GFN1-xTB (tight binding) predicts that hcp Ru (P63/mmc) (-1.5% uniaxial strain along [11-20]) has a strain energy per atom of 3.954 meV atom⁻¹ and a uniaxial stress σ (positive in tension) of -6.222 GPa. v2-sregTM gives SrNiC (P4_2/mmc) a density of states within about 0.4 eV of the Fermi energy of 0.464 states/eV per atom. LDA gives Ir4GeSi (P4mm) an enthalpy of formation of -0.06 eV/atom. WC gives AgIn2PSe2 (I-4m2) a volume of 26.7 Å^3/atom. r²SCAN predicts that SnGe2Si3N8 (R-3m) has a cell parameter a of 5.706 Å, a cell parameter along the c axis of 14.29 Å, a density ρ of 5.693 g/cm^3 and a mean nearest-neighbour distance of 1.903 Å. PET-OMAD-S (machine-learned potential) gives Sc3ZnIn3Si2 (P-62m) a volume of 19.2 Å^3/atom. r2SCAN+D3(BJ)-ATM+SOC gives La2S3 (C2/m) a theoretical energy gap of 2.45 eV. As measured, La2S3 (phase not stated) has a band gap of 2.8 eV. r2SCAN+rVV10 gives Rb2CaThS4 (P2/m) an enthalpy of formation of -2.14 eV/atom.